PBEsol run on Al₂PAs [R3m], neutral antisite P on the Al sublattice (next to 1 As and 3 P), 28-atom cell finished: mean radial shift ⟨Δr⟩ of the defect's first neighbours (negative if inward) = 0.041 Å, largest atomic shift in the host crystal = 0.070 Å
PBEsol run on In3AsSb2 [P3m1], neutral In vacancy (next to 1 As and 3 Sb), 24-atom cell finished: mean radial shift ⟨Δr⟩ of the defect's first neighbours (negative if inward) = -0.463 Å, largest atomic shift in the host crystal = 0.477 Å
PBE run on α-Al2S3 [P61], neutral S vacancy (site 2 of 3), 30-atom cell finished: mean radial shift ⟨Δr⟩ of the defect's first neighbours (negative if inward) = -0.082 Å, largest atomic shift in the host crystal = 0.655 Å
r2SCAN run on MgZn3O4 [P3m1], neutral Zn vacancy (site 1 of 3), 32-atom cell finished: mean radial shift ⟨Δr⟩ of the defect's first neighbours (negative if inward) = 0.181 Å, largest atomic shift in the host crystal = 0.257 Å